| formula | space group | functional | result |
|---|---|---|---|
| Mg₃In₂Al | Cmmm | r2SCAN | stiffness matrix element C11 91.2 GPa; stiffness matrix element C12 28.8 GPa; stiffness matrix element C13 31.9 GPa; stiffness matrix element C22 89.3 GPa; stiffness matrix element C23 32.0 GPa; stiffness matrix element C33 94.4 GPa |
| PdAs₂F₈ | C2/m | r2SCAN+rVV10 | stiffness matrix element C46 0.1 GPa |
| ordered RuSn₀.₅Si₀.₅ | P4/mmm | r2SCAN | stiffness matrix element C11 416 GPa; stiffness matrix element C12 98.1 GPa; stiffness matrix element C13 164 GPa; stiffness matrix element C33 308 GPa; stiffness matrix element C44 50.4 GPa; stiffness matrix element C66 38.4 GPa |
| Ca₂Ir₄ZnGe₃ | P4̄m2 | r2SCAN | stiffness matrix element C11 211 GPa; stiffness matrix element C12 97.6 GPa; stiffness matrix element C13 126 GPa; stiffness matrix element C33 210 GPa; stiffness matrix element C44 42.5 GPa; stiffness matrix element C66 61.6 GPa |
| Ti₄MoRu₃ | P4/mmm | r2SCAN | stiffness matrix element C11 375 GPa; stiffness matrix element C12 153 GPa; stiffness matrix element C13 124 GPa; stiffness matrix element C33 387 GPa; stiffness matrix element C44 76.0 GPa; stiffness matrix element C66 76.1 GPa |
| BaSr₂Pt₉ | R3̄m | r2SCAN | stiffness matrix element C11 220 GPa; stiffness matrix element C12 103 GPa; stiffness matrix element C13 103 GPa; stiffness matrix element C33 255 GPa; stiffness matrix element C44 62.8 GPa; stiffness matrix element C14 13.2 GPa |
| ordered Y₂CSe₀.₅S₀.₅ | P6̄m2 | r2SCAN | stiffness matrix element C11 206 GPa; stiffness matrix element C12 60.0 GPa; stiffness matrix element C13 51.1 GPa; stiffness matrix element C33 227 GPa; stiffness matrix element C44 72.1 GPa |
| ScHfRu | Amm2 | r2SCAN | stiffness matrix element C44 69.8 GPa; stiffness matrix element C55 74.8 GPa; stiffness matrix element C66 57.6 GPa |
| CaGaAl | C2/m | r2SCAN | stiffness matrix element C44 46.2 GPa; stiffness matrix element C55 30.6 GPa; stiffness matrix element C66 44.2 GPa; stiffness matrix element C15 2.2 GPa; stiffness matrix element C25 13.0 GPa; stiffness matrix element C35 -9.3 GPa |
| Ti₁₇O₂₄N₆ | C2 | r2SCAN+U | stiffness matrix element C46 -0.1 GPa |
| SrMgPt₂Zn₂ | P3̄m1 | r2SCAN | stiffness matrix element C11 147 GPa; stiffness matrix element C12 94.1 GPa; stiffness matrix element C13 43.5 GPa; stiffness matrix element C33 94.2 GPa; stiffness matrix element C44 27.4 GPa; stiffness matrix element C14 -1.2 GPa |
| Ba₂Al₃O₆F | P1̄ | r2SCAN | stiffness matrix element C24 1.5 GPa; stiffness matrix element C25 -2.8 GPa; stiffness matrix element C26 -4.3 GPa; stiffness matrix element C34 3.1 GPa; stiffness matrix element C35 -2.6 GPa; stiffness matrix element C36 0.1 GPa |
| Au₇Al₂Sn₂ | P1̄ | r2SCAN | stiffness matrix element C45 1.0 GPa; stiffness matrix element C46 4.9 GPa; stiffness matrix element C56 5.2 GPa |
| C22H18CdN8O8 | P-1 | r2SCAN+rVV10 | stiffness matrix element C45 -4.4 GPa; stiffness matrix element C46 1.0 GPa; stiffness matrix element C56 -2.0 GPa |
| La₃PtIn₁₁ | P4/mmm | r2SCAN | stiffness matrix element C11 110 GPa; stiffness matrix element C12 36.2 GPa; stiffness matrix element C13 39.7 GPa; stiffness matrix element C33 105 GPa; stiffness matrix element C44 31.6 GPa; stiffness matrix element C66 33.2 GPa |
| ZnAl₂SeS₃ | P1 | r2SCAN | stiffness matrix element C24 -3.6 GPa; stiffness matrix element C25 -0.4 GPa; stiffness matrix element C26 1.1 GPa; stiffness matrix element C34 -3.4 GPa; stiffness matrix element C35 -2.9 GPa; stiffness matrix element C36 0.2 GPa |